DFT results

Formula  Case  Method  Remark  Result
interstitial boron just below the molybdenum (111) surface  most stable subsurface site at depths of 2.15 to 4.3 Å, 1.9 B per nm²  BEEF-vdW on rescaled rev-vdW-DF2 geometries  the same calculation in rev-vdW-DF2 missed its lab check on pure metals  B absorption energy E_abs referenced to gas-phase BH3 − 3/2 H2 (negative values are exothermic) 0.44 eV; E_rel with respect to B_ads 1.37 eV
subsurface interstitial H under the Al/Ru-terminated RuAl(110) surface  1.3 H atoms/nm², most stable site 2.15 to 4.3 Å deep  RPBE on rescaled rev-vdW-DF2 geometries  the same calculation in rev-vdW-DF2 missed its lab check on pure metals  H solution energy relative to half a gas-phase H2 molecule (negative if exothermic) 0.49 eV; E_rel with respect to H_ads 1.04 eV
atomic chlorine occupying a subsurface interstice of the stepped Ru(10-15) facet  most stable subsurface site at depths of 2.15 to 4.3 Å, 1.0 Cl per nm²  rev-vdW-DF2  this method missed its lab check on pure metals; metastable, as a structure with a displaced host atom lies over 1 eV lower  Cl absorption energy relative to gas-phase HCl − ½ H2 (negative = exothermic) 6.87 eV; E_rel with respect to Cl_ads 8.89 eV
subsurface O_i at the Si/Ti-terminated C54-TiSi2(131) surface  axis order a < b < c, 1.4 O·nm⁻², most stable subsurface site within the first 2.15 Å  rev-vdW-DF2  this method missed its lab check on pure metals; run without spin, though it may be magnetic  reaction energy for H2O(g) → O(absorbed) + H2(g) (negative if exothermic) 0.11 eV; E_rel with respect to O_ads 2.06 eV